DFT results

Formula, Symmetry, Method, Remark, Result
tetragonal Ag2InGaSe4, I-4, r2SCAN+rVV10, -, highest phonon frequency 256 cm-1; highest longitudinal phonon frequency at gamma 256 cm-1; mean phonon frequency 131 cm-1; Debye temperature of the mean phonon frequency 252 K; widest phonon gap 9 cm-1; zero point energy 24.4 meV/atom
Ga2CrVO6, R3, r2SCAN+U, -, highest phonon frequency 695 cm-1; highest longitudinal phonon frequency at gamma 685 cm-1; mean phonon frequency 392 cm-1; Debye temperature of the mean phonon frequency 751 K; widest phonon gap 0 cm-1; zero point energy 72.8 meV/atom
rhombohedral BaGe(BO3)2, R-3, DFT-r2SCAN, -, highest phonon frequency 1390 cm-1; highest longitudinal phonon frequency at gamma 1390 cm-1; mean phonon frequency 528 cm-1; Debye temperature of the mean phonon frequency 1013 K; widest phonon gap 206 cm-1; zero point energy 98.2 meV/atom
triclinic Au2RuF8, P-1, r2SCAN+rVV10, "has imaginary modes; may be too low, without LO-TO splitting", highest phonon frequency 678 cm-1
rhombohedral PtSc6O12, R-3, DFT-r2SCAN, "may be too low, without LO-TO splitting", highest phonon frequency 704 cm-1
6H-BaCrO3, P63/mmc, r2SCAN+U, "has imaginary modes; may be too low, without LO-TO splitting", highest phonon frequency 724 cm-1
trigonal Na2PtTeO6, P-31c, DFT-r2SCAN, -, highest phonon frequency 670 cm-1; highest longitudinal phonon frequency at gamma 669 cm-1; mean phonon frequency 369 cm-1; Debye temperature of the mean phonon frequency 708 K; widest phonon gap 129 cm-1; zero point energy 68.6 meV/atom
CuMg2V2O8, P21/c, DFT-r2SCAN, -, highest phonon frequency 973 cm-1; highest longitudinal phonon frequency at gamma 973 cm-1; mean phonon frequency 405 cm-1; Debye temperature of the mean phonon frequency 778 K; widest phonon gap 130 cm-1; zero point energy 75.4 meV/atom
orthorhombic lithium superoxide, Pbca, DFT-r2SCAN, "may be too low, without LO-TO splitting", highest phonon frequency 1233 cm-1
perovskite NaCoF3, -, r2SCAN+U, -, highest phonon frequency 519 cm-1; highest longitudinal phonon frequency at gamma 519 cm-1; mean phonon frequency 244 cm-1; Debye temperature of the mean phonon frequency 467 K; widest phonon gap 31 cm-1; zero point energy 45.3 meV/atom
SbAsTe3, Pnma, r2SCAN+rVV10, -, highest phonon frequency 197 cm-1; mean phonon frequency 99 cm-1; Debye temperature of the mean phonon frequency 190 K; widest phonon gap 0 cm-1; zero point energy 18.5 meV/atom; isochoric specific heat at 298 K 0.210 J/(g K)
γ-TiAl, P4/mmm, DFT-r2SCAN, -, highest phonon frequency 337 cm-1; mean phonon frequency 245 cm-1; Debye temperature of the mean phonon frequency 471 K; widest phonon gap 0 cm-1; zero point energy 45.6 meV/atom; isochoric specific heat at 298 K 0.590 J/(g K)